DFT results

Sc<sub>3</sub>In<sub>2</sub>AlN<sub>6</sub> (P2/m), neutral In vacancy defect (Vac<sub>In</sub>), 24-atom cell by DFT-PBEsol (remark: doubtful) => net spin moment of the cell 0.303 μB, largest spin moment on one atom 0.095 μB
ordered Mg<sub>0.875</sub>Zn<sub>0.125</sub>O (R-3m), In replacing Mg (In<sub>Mg</sub>) (site 2 of 4), 14.3% In by mBJ (remark: doubtful) => net spin moment of the cell 0.220 μB, largest spin moment on one atom 0.079 μB